| Formula | Space group | Case | Theory | Remark | Result |
|---|---|---|---|---|---|
| Rb2Li2Zn2TeS3 | C2, #5 | - | MACE-MPA-0 (machine-learned potential) | - | formation energy -1.05 eV per atom |
| orthorhombic PtSi | Pnma | - | GGA-PBEsol | - | bulk modulus 196 GPa |
| Mg2Cu3Ga | P6_3/mmc, #194 | - | SG4 | - | density of states within about 0.4 eV of the Fermi level 0.280 states/eV per atom |
| Lu3Sc3Al2N | Fmm2, #42 | - | PET-OMAD-S (machine-learned potential) | - | shear modulus (Hill average) 44.14 GPa; Young's modulus (Hill average) 110.5 GPa; highest zone-centre vibration of the computed cell 459.6 cm⁻¹; energy of mixing from Sc6Al2N and Lu6Al2N in the Fm-3m structure 27.76 meV/atom; Poisson's ratio (Hill average) 0.252; longitudinal speed of sound in a polycrystal 4.485 km/s |
| BaCa2La3Ge3Sn3 | C2 | - | AM05 | - | density of states within about 0.4 eV of the Fermi level 0.675 states/eV per atom |
| ErCuSi | P6_3/mmc, #194 | Lu substituting for Er, 1 in 8 | HSEsol | doubtful | density of states within about 0.4 eV of the Fermi level 0.264 states/eV per atom |
| (010)-oriented SrPd2Al surface | Pmmn, #59 | 13.7 Å film | HSE | - | work function 3.51 eV |
| Co3Si | Pm-3m | neutral Si vacancy, 32-atom cell | PBEsol+DMFT | - | largest lasting moment of a d shell in the paramagnet 0.684 μB; largest instantaneous moment of a d shell 1.558 μB |
| (11-20)-oriented HfZrO surface | P3m1, #156 | 6.5 Å film | HSE | doubtful: it includes the strain energy of another functional's geometry | surface energy 2.06 J/m² |
| Rh2CoAl4 | P4/mmm | Ni substituting for Rh (site 1 of 2), 1 in 8 | r²SCAN | - | lattice constant a 4.137 Å; lattice constant c 5.741 Å; mean distance from the doped site to its 8 nearest neighbours 2.481 Å; change in volume per atom -0.191 % |
| Y4SiAs2Se | I-4m2, #119 | - | GGA-PBEsol | - | elastic constant C33 196.8 GPa; elastic constant C44 36.55 GPa; Poisson's ratio (Hill average) 0.238; longitudinal speed of sound in a polycrystal 5.260 km/s; transverse speed of sound in a polycrystal 3.084 km/s; elastic Debye temperature 354.8 K |
| (100)-oriented Mg2ZrRh surface | I4/mmm, #139 | 10.7 Å film | HSE | doubtful: it includes the strain energy of another functional's geometry | surface energy 1.30 J/m² |
| Hf2N2Se | Immm, #71 | - | r²SCAN | - | calculated band gap 2.37 eV |
| Zr5NiZn4 | P4/mmm, #123 | - | BEEF-vdW | doubtful: it includes the strain energy of another functional's geometry | formation energy -0.28 eV per atom |
| WAl12 | Im-3, #204 | Be substituting for Al, 2.08% Be | HSE | doubtful | density of states within about 0.4 eV of the Fermi level 0.273 states/eV per atom |
| Mg2RuIn | P6_3/mmc, #194 | Sn substituting for In, 1 in 8 | r²SCAN+rVV10 | - | substitution energy -0.37 eV |